When SiMe3Cl adsorbed on amorphous HfO2 with 6.7 F per nm² (coverage 0.84 per nm², intact) is calculated with r²SCAN+rVV10 (remark: one small patch, and a learned potential made the glass; the surface is metastable, as it has a lower form), the shortest Cl(adsorbate)-Hf(surface) bond length is 2.87 Å, the largest change in d(Si–Cl) from the free to the adsorbed molecule is 0.061 Å and the largest change in d(Si–C) from the free to the adsorbed molecule is -0.014 Å.